{"compound": "PtHfO₄", "space_group": "Pnma", "method": "DFT (r2SCAN)", "cell volume per atom [Å3/atom]": 13.6}
{"compound": "Al₂SnSb₂", "space_group": "Pnma", "method": "HSE06+D3", "cell volume per atom [Å3/atom]": 29.2}